Simulation summary

r2SCAN meta-GGA run on amorphous InGaZnO4 of low density (5.53 g/cm³), Ga atom (bonded to 4 O; 2.94 Å from the defect) at interstitial H (charge -1; as H on metal; nearest metals In at 1.7 Å, Ga at 2.9 Å, In at 2.9 Å, Ga at 3.4 Å and Ga at 3.5 Å) (remark: such values missed their lab check; a learned potential made the glass; usually not the lowest form at this charge; includes a lasting rearrangement of the glass) finished: C_Q(⁷¹Ga) = 17.7 MHz, quadrupole asymmetry parameter η = 0.59